DFT results

## CuScAsCl [R3m]
DFT-LDA results
remark: doubtful: it includes the strain energy of another functional's geometry
energy of formation: -0.7 eV/atom

## Cs$_2$PbMgBr$_6$ [Pmm2]
r2SCAN+rVV10 results
energy of formation: -1.8 eV/atom

## TiGeSi$_2$O$_8$ [P3m1]
GGA-PBEsol results
energy of formation: -2.5 eV/atom

## Mn$_2$PBr [P$\bar{6}$m2]
MACE-MPA-0 (machine-learned potential) results
remark: doubtful: it includes the strain energy of another functional's geometry
energy of formation: 0.1 eV/atom

## 1T-NbTe$_2$ [P$\bar{3}$m1]
optB88-vdW results
energy of formation: -0.4 eV/atom

## BaSr$_2$Ta$_3$O$_9$ [P4/mmm]
SCAN results
remark: doubtful: it includes the strain energy of another functional's geometry
energy of formation: -3.1 eV/atom

## ordered Hf$_{0.5}$Zr$_{0.5}$GeO$_4$ [P2]
r2SCAN meta-GGA results
remark: doubtful: it includes the strain energy of another functional's geometry
energy of formation: -2.7 eV/atom

## YAlO3 [C2/m]
GGA-PBE results
energy of formation: -3.1 eV/atom
observed: YAlO3 (perovskite, Pnma): formation enthalpy = -1813.4 kJ/mol (298 K)

## Cs2SnCdBr3Cl3 [Pmmm]
GGA-PBEsol results
energy of formation: -1.4 eV/atom

## Ta$_3$WC$_4$ [C2/m], C2/m ordering, 46% unlike pairs
r2SCAN meta-GGA results
energy of formation: -0.5 eV/atom

## ordered BeSn$_{0.5}$Si$_{0.5}$N$_2$ [Ama2]
DFT-LDA results
energy of formation: -1.0 eV/atom

## PbSi$_5$N$_8$ [Pm]
PBE+D3(BJ) results
remark: doubtful: it includes the strain energy of another functional's geometry
energy of formation: -0.7 eV/atom

## SrHgPBr [Pmm2]
r2SCAN+D3(BJ)-ATM results
energy of formation: -1.1 eV/atom

## RbPt$_2$S$_3$ [R$\bar{3}$m]
GGA-PBEsol results
energy of formation: -0.7 eV/atom

## MoTi2NbN4 [P2/m]
GGA-PBEsol results
energy of formation: -1.4 eV/atom

## Ru2Cu [P4/mmm]
revPBE results
remark: doubtful: it includes the strain energy of another functional's geometry
energy of formation: 1.1 eV/atom